gas-phase dissociation FeI2(CO)4⁺ (rearranged) → FeI2(CO)3⁺ (rearranged) + CO / ωB97M-V//ωB97X-D3(BJ) (remark: not checked against measurements; a ground state's spin is unsure; spin-contaminated; lacks the spin-orbit correction) / dissociation energy at 0 K: 1.47 eV
one N atom replacing one O atom in amorphous In-Ga oxide (In:Ga atomic ratio 3:1), in place of an O atom that was bonded to two Ga (1.84, 1.98 Å) and two In (2.24, 2.43 Å) / HSE06 (remark: a learned potential made the glass; not checked against measurements, and a related check on crystals missed; a single hole may be bound too weakly; one site in one model) / transition level below conduction band (+1/0): 0.00 eV / transition level below conduction band (0/-1): 0.55 eV / transition level above valence band (+1/0): 2.27 eV / transition level above valence band (0/-1): 1.73 eV